First-principles data

NbTa2C3 in I4/mmm, (001) facet, 13.5 Å film by DFT-PBE => density of states within about 0.2 eV of the Fermi level 0.306 states/eV per atom
InNbTiC in P-6m2, (11-20) facet, 7.9 Å film by DFT-PBEsol => density of states within about 0.2 eV of the Fermi level 0.550 states/eV per atom